Simulation summary

| crystal | case | functional | remark | harmonic normal-mode frequency [cm⁻¹] |
|---|---|---|---|---|
| α-cristobalite SiO2(101) with a single-silanol density of 4.9 nm⁻² | band of the Si-O stretch of O bonded to Hf and Si (one mode per cell) at the reacting site after the step O-H* + Hf(MeCp)2Me(OMe) → O-Hf(MeCp)2(OMe)* + CH4, slab model with a cell area of 1.6 nm² | r²SCAN+rVV10 | such values missed their lab check in r2SCAN+rVV10; the product may have lower forms | 1030 |
| hydroxyl-terminated monoclinic HfO2(-111) with 2.3 terminal and 2.3 bridged OH per nm² | band of the O-H stretch of OH bonded to two Hf (one mode per cell) at the reacting site after the step O-H* + O-MoO2Cl* → (O)2MoO2* + HCl (earlier: MoO2Cl2 binds at O-H and loses Cl as HCl), slab model with a cell area of 1.3 nm² | rev-vdW-DF2 | such values missed their lab check in r2SCAN+rVV10; other bonds also changed, which the equation doesn't show; the product may have lower forms | 3708 |